First-principles data

1. radium copper tin telluride (RaCu2SnTe4) (I222): r²SCAN+rVV10 density 6.03 g/cm³, energy above competing phases 86 meV/atom, cohesive energy 3.47 eV/atom
2. Li2TiSiO5 (P4/nmm), gap: G0W0: the Bethe-Salpeter equation (on r²SCAN's bands) binding energy of the lowest singlet exciton by the Bethe-Salpeter equation 1.690 eV, height of the first bright exciton above the lowest singlet 497 meV, separation of the lowest singlet from the first that isn't dark 497 meV, total oscillator strength of the first bright exciton 1.50 per nm³, best-polarised oscillator strength of the first bright exciton 2.3 per nm³, height of the lowest singlet exciton above the lowest triplet 337.8 meV